First-principles data

MgNiCu2 in P4/mmm, #123
functional: DFT (r2SCAN)
shear modulus μ: 63.4 GPa
elastic modulus: 163 GPa
Poisson's ratio: 0.29
calculated density: 7.06 g cm⁻³
bulk modulus (K): 128 GPa
universal elastic anisotropy index: 1.2